Calculated properties

Calculations on Ta3Ca4NaO12 (Im-3m, No. 229) with GGA-PBEsol yield a lowest zone-center optical phonon frequency (negative if imaginary) of -228.6 cm^-1, an average high-frequency dielectric constant of 4.696, an orientationally averaged refractive index in the long-wavelength limit of 2.167 and a double refraction (ne − no) of 0.000.

With MACE-MPA-0 (machine-learned potential), we obtain for ordered Ba0.25Ca0.75Se (Cmmm, No. 65) a lowest zone-center optical phonon frequency (negative if imaginary) of 65.14 cm^-1.

With r²SCAN, we obtain for Ga3Y (Pm-3m, No. 221) (-1% (001) biaxial strain) a lowest zone-center optical phonon frequency (negative if imaginary) of 74.51 cm^-1.

With MACE-MPA-0 (machine-learned potential), we obtain for In2MoNaF6 (Fm-3m, No. 225) a lowest zone-center optical phonon frequency (negative if imaginary) of -53.22 cm^-1.

With MACE-MPA-0 (machine-learned potential), we obtain for Sn3Ag3Cu4 (P3m1, No. 156) a lowest zone-center optical phonon frequency (negative if imaginary) of 42.68 cm^-1.

Calculations on Rb2GeBr2I2 (I4/mmm) with PET-OMat-S (machine-learned potential) yield a lowest zone-center optical phonon frequency (negative if imaginary) of -80.21 cm^-1.

Calculations on RhKS2 (R3m, No. 160) with GGA-PBEsol yield a lowest zone-center optical phonon frequency (negative if imaginary) of 109.1 cm^-1.

With PET-OMat-S (machine-learned potential), we obtain for VTi3Te6 (R-3, No. 148) a lowest zone-center optical phonon frequency (negative if imaginary) of 63.73 cm^-1.

With rVV10, we obtain for C20H20AsF6O4S12 (P-1, No. 2) (pressurized to 1 GPa) a lowest zone-center optical phonon frequency (negative if imaginary) of 40.03 cm^-1.

With PET-OMat-S (machine-learned potential), we obtain for ZnCo2Mn (Fm-3m, No. 225) a lowest zone-center optical phonon frequency (negative if imaginary) of 207.4 cm^-1.

With PET-OMat-S (machine-learned potential), we obtain for Cu5CoRu2 (P3m1, No. 156) a lowest zone-center optical phonon frequency (negative if imaginary) of 40.94 cm^-1.

Calculations on Y3Ge7 (Cmmm) with PET-OMat-S (machine-learned potential) yield a lowest zone-center optical phonon frequency (negative if imaginary) of -27.26 cm^-1.

With SevenNet-0 (machine-learned potential), we obtain for In5BP3Sb3 (P3m1) a lowest zone-center optical phonon frequency (negative if imaginary) of 17.15 cm^-1.

Calculations on Al2Hg4Y3 (C2/m, No. 12) with GGA-PBEsol yield a lowest zone-center optical phonon frequency (negative if imaginary) of 33.56 cm^-1.

Calculations on ZnNiAs (Pmn21, No. 31) with PET-OMat-S (machine-learned potential) yield a lowest zone-center optical phonon frequency (negative if imaginary) of 54.89 cm^-1.

With GGA-PBEsol, we obtain for MnHf2 (I4/mmm, No. 139) a lowest zone-center optical phonon frequency (negative if imaginary) of 83.55 cm^-1.

With MACE-MPA-0 (machine-learned potential), we obtain for Au3NiTi4 (P4/mmm, No. 123) a lowest zone-center optical phonon frequency (negative if imaginary) of 43.03 cm^-1.

With MACE-MPA-0 (machine-learned potential), we obtain for La2P (I4/mmm) a lowest zone-center optical phonon frequency (negative if imaginary) of 25.71 cm^-1.

Calculations on Ru8Co (I4/mmm, No. 139) with GFN1-xTB (tight binding) yield a lowest zone-center optical phonon frequency (negative if imaginary) of 108.3 cm^-1.

Calculations on BiAgSr2 (Fm-3m, No. 225) with PET-OMAD-S (machine-learned potential) yield a lowest zone-center optical phonon frequency (negative if imaginary) of 53.76 cm^-1.

Calculations on C2H6Zn (P21/c) (at 4 GPa) with PET-OMat-S+D3(BJ) (machine-learned potential) yield a lowest zone-center optical phonon frequency (negative if imaginary) of 75.10 cm^-1.

With PET-OMat-S (machine-learned potential), we obtain for Fe4Pd4Pt5 (I4/m) a lowest zone-center optical phonon frequency (negative if imaginary) of 55.83 cm^-1.

With PET-OMAD-S (machine-learned potential), we obtain for ordered WAl0.5In0.5Se4 (Cm, No. 8) a lowest zone-center optical phonon frequency (negative if imaginary) of 36.87 cm^-1.

With SevenNet-0 (machine-learned potential), we obtain for WHf6Si (Pm-3, No. 200) a lowest zone-center optical phonon frequency (negative if imaginary) of 69.59 cm^-1.

Calculations on titanium orthosilicate (P21, No. 4) with rigid-ion Morse (force field) yield a lowest zone-center optical phonon frequency (negative if imaginary) of 48.72 cm^-1.

With PET-OMat-S (machine-learned potential), we obtain for Cu4NiSr (P-6m2, No. 187) a lowest zone-center optical phonon frequency (negative if imaginary) of 88.87 cm^-1.

With PET-MAD-S 1.6 (machine-learned potential), we obtain for V5BaO8 (P4/m, No. 83) a lowest zone-center optical phonon frequency (negative if imaginary) of 128.4 cm^-1.

Calculations on BiCdRbBr6 (P312, No. 149) with PET-OMAD-S (machine-learned potential) yield a lowest zone-center optical phonon frequency (negative if imaginary) of 19.60 cm^-1.

With GGA-PBEsol, we obtain for Hf2ZrGeO8 (I-42m) a lowest zone-center optical phonon frequency (negative if imaginary) of 90.52 cm^-1, an average high-frequency dielectric constant of 5.010, an orientationally averaged refractive index in the long-wavelength limit of 2.238 and a double refraction (ne − no) of -0.075.

With r²SCAN, we obtain for Cu4InAl (C2/m) a lowest zone-center optical phonon frequency (negative if imaginary) of 74.88 cm^-1.

Calculations on PtCoAl (P-62m) with r²SCAN yield a lowest zone-center optical phonon frequency (negative if imaginary) of 74.75 cm^-1.

With GGA-PBEsol, we obtain for Sn4PdNiFe2Ta4 (I-4, No. 82) a lowest zone-center optical phonon frequency (negative if imaginary) of 91.50 cm^-1.